Simulation summary

At the HSE06 on r²SCAN geometries level, an O atom (bonded to 3 In and 1 Zn at 2.10 to 2.27 Å) in amorphous 2:1:1 indium-gallium-zinc oxide (defect-free, melt-quenched sample 2) (remark: such values missed their lab check; a learned potential made the glass) shows a ¹⁷O quadrupolar coupling constant C_Q of -1.87 MHz.